Simulation summary

Crystal & Symmetry & Case & experimental value & Functional & Result \\
\hline
scheelite SrWO$_4$ & - & -4.5% (001) biaxial strain & unstrained SrWO4 (H0_4 type, I41/a): a = 5.41, c = 11.92 Å; unstrained SrWO4 (scheelite, I41/a): density = 6.35 g/cm³ (calculated from X-ray cell) & r²SCAN & a-axis length 5.201 Å; lattice parameter c 12.45 Å; D$_{calc}$ 6.618 g/cm^3; average nearest-neighbor distance 1.906 Å; shortest W nearest-neighbour distance 1.788 Å; largest W–ligand distance in the first coordination shell 1.788 Å \\
Hf4 Ta3 & Imm2, no. 44 & - & - & LDA & a-axis length 2.872 Å; lattice parameter b 4.644 Å; lattice parameter c 20.15 Å; D$_{calc}$ 15.53 g/cm^3; average nearest-neighbor distance 2.818 Å; shortest Hf nearest-neighbour distance 2.797 Å \\